[r2SCAN with HSE06 band edges] 8H-ZnS, substitutional N on the S site, site 2b at 1/3 2/3 0.22, in the growth that favours it most: defect formation energy ΔHD,q (q = -1, EF = EV) = 3.18 eV
[r2SCAN+rVV10] SnGe3Te4(001) (Pmmm), terminated by a half-occupied layer of GeTe over GeTe and SnTe: work function φ = 4.17 eV
[DFT (r2SCAN)] U2SbN2(001) (I4/mmm), terminated by a half-occupied layer of Sb over U: tensile surface stress τ averaged over in-plane directions = -0.2 N/m
[hybrid DFT (HSE06)] Pb4Zr3TiO12 (I4mm), (100) surface, ending in Pb4O4 over Zr3TiO8, from the bulk band edges: ionization energy = 5.64 eV
[DFT (r2SCAN)] C15 YFe2(100), terminated by 2 Fe over Y: work function φ = 3.56 eV
[r2SCAN with HSE06 band edges] post-titanite CaGe2O5, substitutional Sb on the Ge site, site 4e at 0 0 0.25, in the growth that favours it most (remark: further charges may be stable): defect formation energy ΔHD,q (q = +1, EF = EV) = -2.52 eV, defect formation energy ΔHD,q (q = -1, EF = EV) = 6.70 eV
[hybrid DFT (HSE06)] LaP5(010) (P21/m), terminated by P over a half-occupied layer of P, a half-occupied layer of P, P and La2P2, from the bulk band edges: electron affinity (EA) = 4.12 eV
[r2SCAN+rVV10 with HSE06 band edges] CaBr2·6H2O (P321), La on Ca's site, in the growth that favours it most (remark: further charges may be stable): energy of defect formation with the Fermi level at the gap centre = 1.30 eV
[DFT (r2SCAN)] CrSi2-type TaGe2, neutral vacancy on the Ta sublattice, Ta-rich: formation energy = 2.19 eV
[r2SCAN+rVV10 with HSE06 band edges] beta-PbO (Pbcm), vacancy on the O sublattice, in the growth that favours it most (remark: further charges may be stable): defect formation energy ΔHD,q (q = +2, EF = EV) = -2.73 eV, defect formation energy ΔHD,q (q = +1, EF = EV) = -0.79 eV, defect formation energy ΔHD,q (q = 0, EF = EV) = 1.08 eV, defect formation energy ΔHD,q (q = -1, EF = EV) = 4.49 eV, defect formation energy ΔHD,q (q = -2, EF = EV) = 7.24 eV
[hybrid DFT (HSE06)] rock-salt CdS(311), terminated by a half-occupied layer of S over Cd, from the bulk band edges: electron affinity (EA) = 4.83 eV [observed: CdS (P63mc): electron affinity = 4.5 eV (n-type)]
[r2SCAN+rVV10] Na2CaP2S6·8H2O(11-1) (C2/c), terminated by S over NaPS, from the bulk band edges: ionization energy = 6.12 eV
[DFT (r2SCAN)] Y4Si3(211) (I-43d), terminated by a half-occupied layer of Y over Y and Si: work function φ = 2.92 eV
[hybrid DFT (HSE06)] BaLu2O4 (Pnma), substitutional Ce on the Lu site, site 4c at 0.07 0.25 0.39 (remark: further charges may be stable): E(0/+) - E_VBM = 2.80 eV, E_CBM - E(0/+) = 1.92 eV
[r2SCAN with HSE06 band edges] Ba2GaNbO6 (Fm-3m), substitutional F on the O site (remark: further charges may be stable): 0–0 transition energy for hole capture starting from charge state 0 = 3.90 eV, lattice relaxation energy for hole capture by the 0 charge state = 0.93 eV, average phonon energy ⟨ħω⟩ for hole trapping at a defect of charge 0 = 78 meV, lower bound to the Huang-Rhys S factor for hole capture at a centre in charge state 0 = 12.0, classical activation barrier to radiationless hole capture at a centre of charge 0 = 2.35 eV, emission peak energy for radiative hole capture in charge state 0 = 2.96 eV
[DFT (r2SCAN)] Cu4TiSe4(001) (I-42m), terminated by a half-occupied layer of Cu over 2 Se, from the bulk band edges: ionization energy = 4.18 eV
[r2SCAN+U] ZnMnSi2O6(100) (C2/c), terminated by O over O, Si, a half-occupied layer of O and ZnMn: occupied surface-state energy relative to the VBM = 0.63 eV, tensile surface stress τ averaged over in-plane directions = -1.4 N/m
[hybrid DFT (HSE06)] Gd2OSe2(101) (Pnma), terminated by Se (out of GdSe2) over GdSe (out of GdSe2) and GdSe, from the bulk band edges: ionization energy = 6.37 eV
[DFT (r2SCAN)] CuFeCr4S8 (F-43m), (110) surface, ending in half a plane of Cr2S4 over CuFeCr2S4: tensile surface stress τ averaged over in-plane directions = 0.0 N/m
[r2SCAN+rVV10] Pr(HPO3)(H2PO2)·2H2O(010) (P212121), terminated by HO over H: surface energy γ = 0.47 J/m²
[DFT (r2SCAN)] Co2AlB2(010) (Cmmm), terminated by a half-occupied layer of Al over Co: tensile surface stress τ averaged over in-plane directions = 1.6 N/m
[r2SCAN with HSE06 band edges] RuAsSe (P21), substitutional O on the Se site, site 2a at 0.16 0.37 0.57: unpaired electron count at charge 0 = 0.00, unpaired electron count at charge -1 = 1, unpaired electron count at charge -2 = 0.00
[DFT (r2SCAN)] SrCaYBiO6(100) (P-1), terminated by O over O and O, from the bulk band edges: electron affinity (EA) = 3.39 eV
[hybrid DFT (HSE06)] monoclinic double perovskite Sr2InNbO6(010), terminated by O over O and Sr, from the bulk band edges: ionization energy = 7.56 eV